Simulation summary

Compound, System, Method, Remark, Result
Hf[N(CH3)2]4 adsorbed on a bare GaP(110) slab, "undissociated, 0.80 molecules/nm²", r2SCAN+rVV10, -, energy cost of deforming the surface to its adsorbed geometry 1.14 eV; molecular deformation energy on adsorption 2.78 eV; adsorbate-surface interaction energy E_int at the adsorbed geometry -6.30 eV; nonlocal dispersion component of E_ads -0.93 eV
NH₂ on AlN(0001) where each top Al atom carries either OH (three in four) or H₂O (one in four), "undissociated, 1.00 molecules/nm²", r2SCAN+rVV10, "the slab has an unscreened polarization field; the surface is metastable, as it has a lower form", energy cost of deforming the surface to its adsorbed geometry 0.74 eV; molecular deformation energy on adsorption 0.05 eV; adsorbate-surface interaction energy E_int at the adsorbed geometry -1.28 eV; nonlocal dispersion component of E_ads -0.11 eV; ΔZPE_ads 0.14 eV; highest harmonic wavenumber of the adsorbate 3556 cm⁻¹
"hexafluoroacetylacetone (enol) adsorbed on hydroxylated monoclinic HfO2(001), with 7.6 bridging OH per nm²", "coverage 0.95 per nm², intact", r2SCAN+rVV10, "at best metastable, as a reacted form is lower in r2SCAN+rVV10", energy cost of deforming the surface to its adsorbed geometry 1.85 eV; molecular deformation energy on adsorption 3.05 eV; adsorbate-surface interaction energy E_int at the adsorbed geometry -6.09 eV; nonlocal dispersion component of E_ads -0.72 eV
GaMe3 adsorbed on α-quartz SiO2(0001) with 9.7 F per nm², "coverage 0.70 per nm², intact", r2SCAN+rVV10, -, energy cost of deforming the surface to its adsorbed geometry 0.01 eV; molecular deformation energy on adsorption 0.01 eV; adsorbate-surface interaction energy E_int at the adsorbed geometry -0.39 eV; nonlocal dispersion component of E_ads -0.23 eV